Simulation summary

AM05 predicts that LuPb2SbO6 (P4/mmm, no. 123) (remark: doubtful: the gap is so narrow that the bands may be inverted) has a hole mass (harmonic mean over directions) of 0.787 m_e.
PBE+D3(BJ) gives W3MoS8 (P-6m2) a hole mass (harmonic mean over directions) of 0.674 m_e.
DFT-PBEsol predicts that In2Ga3AlN6 (Cm) (+0.75% biaxial strain in the (100) plane) has a hole mass (harmonic mean over directions) of 0.296 m_e, an energy relative to the unstrained cell of 1.432 meV/atom and a mean in-plane stress, positive in tension of 2.570 GPa.
DFT (LDA) predicts that GaAlBN3 (Amm2, no. 38) has a hole mass (harmonic mean over directions) of 1.616 m_e.
GFN1-xTB (tight binding) predicts that β-silicon nitride (ε_biax = +0.75% in the (11-20) plane) has a hole mass (harmonic mean over directions) of 1.696 m_e, an energy relative to the unstrained cell of 1.367 meV/atom and a mean in-plane stress, positive in tension of 2.558 GPa.
DFT (r2SCAN) gives HfSnSi2O8 (I-4m2, no. 119) a hole mass (harmonic mean over directions) of 2.264 m_e, a shear modulus (Hill average) of 106.1 GPa, a Young's modulus (Hill average) of 275.4 GPa, an elastic constant C11 of 420.7 GPa and an elastic constant C12 of 64.80 GPa.
DFT (r2SCAN) predicts that C (Ia-3) (+2.4% biaxial strain in the (110) plane, other dimensions held) has a hole mass (harmonic mean over directions) of 0.466 m_e, an energy relative to the unstrained cell of 21.36 meV/atom and a mean in-plane stress, positive in tension of 24.53 GPa. In the lab, C (diamond, Fd-3m) shows a hole mass of 1.1 m_e (single crystal, effective mass from Hall data, natural p-type, Hall measurements).
PBE+D3(BJ) gives RbLaS2 (R-3m, no. 166) ([0001] axis strained uniaxially by +1.6%) a hole mass (harmonic mean over directions) of 0.713 m_e, an energy relative to the unstrained cell of 1.253 meV/atom and a uniaxial stress, positive in tension of 0.838 GPa.
DFT-PBEsol gives Sr2ZrTiO6 (Amm2, no. 38) (remark: doubtful) a hole mass (harmonic mean over directions) of 1.391 m_e.
r²SCAN+D3(BJ) predicts that mercurous sulfate (P2/c, no. 13) (ε_biax = -1% in the (001) plane) has a hole mass (harmonic mean over directions) of 0.513 m_e, an energy relative to the unstrained cell of 0.792 meV/atom and a mean in-plane stress, positive in tension of -0.599 GPa.
DFT (LDA) gives MgZnO2 (Cm, no. 8) (ε = +1.5% along [100], all other strain components zero) a hole mass (harmonic mean over directions) of 0.791 m_e, an energy relative to the unstrained cell of 1.576 meV/atom and a uniaxial stress, positive in tension of 2.900 GPa.
DFT-PBE gives HfGe2SiO8 (Pmmm, no. 47) (under 7.5 GPa pressure) a hole mass (harmonic mean over directions) of 1.762 m_e.
DFT (LDA) predicts that Ga6Al2TeSe7 (P3m1) (+0.5% biaxial strain in the (10-10) plane) has a hole mass (harmonic mean over directions) of 0.263 m_e.
DFT (r2SCAN) gives LiBS2 (P3m1) (-2% uniaxial strain along [0001]) a hole mass (harmonic mean over directions) of 0.914 m_e.
DFT-PBEsol predicts that LaYLu2O6 (Pm, no. 6) ([100] axis strained uniaxially by +2%) has a hole mass (harmonic mean over directions) of 1.056 m_e, an energy relative to the unstrained cell of 1.982 meV/atom and a uniaxial stress, positive in tension of 2.512 GPa.
r²SCAN+rVV10 predicts that BiSbSe2Te (R3m) has a hole mass (harmonic mean over directions) of 0.411 m_e.
PBE+D3(BJ) gives InGaS2 (P6_3mc, no. 186) a hole mass (harmonic mean over directions) of 0.312 m_e, a shear modulus (Hill average) of 18.71 GPa, a Young's modulus (Hill average) of 46.97 GPa, an elastic constant C11 of 88.34 GPa and an elastic constant C12 of 26.22 GPa.
DFT-PBE gives PZT 50/50 (I4/m, no. 87) ((001) plane strained biaxially by +3%, remaining dimensions unchanged) a hole mass (harmonic mean over directions) of 0.768 m_e, an energy relative to the unstrained cell of 25.29 meV/atom and a mean in-plane stress, positive in tension of 9.361 GPa.
DFT-PBEsol gives CdZn2SeTe2 (Cm) (+1.2% biaxial strain in the (010) plane) a hole mass (harmonic mean over directions) of 0.155 m_e, an energy relative to the unstrained cell of 2.291 meV/atom and a mean in-plane stress, positive in tension of 1.095 GPa.
revPBE+D3 gives SnGeO4 (Pmn2_1, no. 31) a hole mass (harmonic mean over directions) of 1.510 m_e.
DFT-PBEsol predicts that lead zirconate (Amm2, no. 38) ([010] axis strained uniaxially by -2%) has a hole mass (harmonic mean over directions) of 0.587 m_e.
rev-vdW-DF2 gives MoSeTe (P-3m1, no. 164) (ε_biax = -2.4% in the (0001) plane) a hole mass (harmonic mean over directions) of 2.281 m_e, an energy relative to the unstrained cell of 15.86 meV/atom and a mean in-plane stress, positive in tension of -4.701 GPa.
DFT-PBE predicts that TiGe2O6 (C2, no. 5) (ε_biax = -1% in the (010) plane) (remark: doubtful) has a hole mass (harmonic mean over directions) of 4.558 m_e.
DFT-PBE predicts that Cu2ScAlO4 (C2/m, no. 12) (remark: doubtful) has a hole mass (harmonic mean over directions) of 5.740 m_e.